* Mo10B4AsP (I422), uniaxial ε_[100] = +2%, ε⊥ = 0: PBEsol DOS within ~0.4 eV of EF 0.684 states/eV per atom, strain energy 7.098 meV atom⁻¹, uniaxial stress (tension positive) 8.753 GPa
* ordered Sc3Sn0.5Ge0.5Te2 (C2/m): HSEsol DOS within ~0.4 eV of EF 0.358 states/eV per atom
* PdNi12Ag3 (P4/mmm): MS-B86bl DOS within ~0.4 eV of EF 1.097 states/eV per atom, spin polarization near EF -67.04 %, max. atomic spin moment ms 0.799 μ_B
* PtAg3Au3In5 (P3m1): r2SCAN DOS within ~0.4 eV of EF 0.380 states/eV per atom
* MnIn12 (Im-3), at a pressure of 1 GPa: LDA DOS within ~0.4 eV of EF 0.531 states/eV per atom, spin polarization near EF -19.32 %, max. atomic spin moment ms 3.392 μ_B
* ordered La4PtSeTe0.5S1.5 (C2/m), -0.75% biaxial strain parallel to (100): PBEsol DOS within ~0.4 eV of EF 0.636 states/eV per atom, strain energy 1.615 meV atom⁻¹, average in-plane stress (tensile positive) -1.408 GPa
* Ta5CrMn6 (Immm): r2SCAN DOS within ~0.4 eV of EF 0.543 states/eV per atom
* ordered AuGaSe1.75Te0.25 (P3m1): rev-vdW-DF2 DOS within ~0.4 eV of EF 0.529 states/eV per atom
* Ti2NbNi3Cu3Al3 (Imm2), at 15 GPa: r2SCAN DOS within ~0.4 eV of EF 0.319 states/eV per atom
* CuVO3 (Im-3), +1.6% (111) biaxial strain, out-of-plane dimension fixed: r2SCAN DOS within ~0.4 eV of EF 0.538 states/eV per atom, strain energy 7.558 meV atom⁻¹, average in-plane stress (tensile positive) 8.282 GPa
* ZrTiWTe6 (P-31c): r2SCAN+rVV10 DOS within ~0.4 eV of EF 0.577 states/eV per atom, relative energy vs. P312 ordering -0.247 meV atom⁻¹
* Ca3Ni8In (R3m), at 10 GPa: SG4 DOS within ~0.4 eV of EF 0.780 states/eV per atom
* Lu8AsPS4 (Amm2), keeping the Sc8AsPS4 lattice: PBEsol DOS within ~0.4 eV of EF 0.451 states/eV per atom
* Hg4LaZn (Pmma): LDA DOS within ~0.4 eV of EF 0.427 states/eV per atom
* LiMgPdSn (P-42m): r2SCAN DOS within ~0.4 eV of EF 0.271 states/eV per atom, relative energy vs. F-43m ordering 54.43 meV atom⁻¹
* TaW3Se8 (Imm2): WC DOS within ~0.4 eV of EF 0.280 states/eV per atom